Within DFT-HSE06, BiNbSe2 [R-3m] is found to have a calculated band gap of 0.00 eV.
Ag3Br2F6Ti [C2/m] was studied in DFT-HSE06, where its calculated band gap equals 0.00 eV.
C10H10F2N2O4 [P21] was studied in r2SCAN+rVV10, where its ΔE(VB1–VB2) equals 0.00 eV.
Ge4Li4Sm3 [Immm] was studied in DFT-r2SCAN, where its mean Bader basin volume V_Bader of Li equals 3.5 Å3, its mean Bader basin volume V_Bader of Sm equals 20.8 Å3 and its mean Bader basin volume V_Bader of Ge equals 34.8 Å3.
Na2EuIO6 [P21/c] was studied in DFT-r2SCAN, where its hole eff. mass (23° from [101]) equals 2.5 m_0, its b-axis hole mass mh,b equals 3.1 m_0 and its hole eff. mass (12° from [10−1]) equals 3.3 m_0.
Cr2Te4V [Cm] was studied in DFT-r2SCAN, where its n(Cr 3d) per atom summed over filled states equals 4.9, its occupied Cr 3d band center relative to the Fermi level equals -2.27 eV, its n(V 3d) per atom summed over filled states equals 3.8, its occupied V 3d band center relative to the Fermi level equals -1.36 eV, its n(Te 5s) per atom summed over filled states equals 1.8 and its occupied Te 5s band center relative to the Fermi level equals -11.46 eV.
Within r2SCAN+rVV10, C19H13BrO3S [P-1] is found to have a volume of 10.2 Å^3/atom.
Al3Ba2Zn5 [P-4m2] was studied in DFT-r2SCAN, where its average Bader charge of Ba equals 1.18 e, its average Bader charge of Zn equals -0.41 e and its average Bader charge of Al equals -0.10 e.